First-principles data

Formula & Symmetry & System & Method & Result \\
\hline
V6Mo2Mn & C2/m & - & DFT (PBEsol) & DOS within ~0.2 eV of E$_{F}$ 0.963 states/eV per atom \\
ordered Zr$_{0.5}$Ti$_{0.5}$As & P$\bar{3}$m1, No. 164 & (11$\bar{2}$0)-oriented surface, d$_{slab}$ = 9.2 Å & DFT (PBEsol) & mean NN distance 2.527 Å; extent of the slab's atomic coordinates along the surface normal 8.019 Å; smallest interatomic separation 2.412 Å \\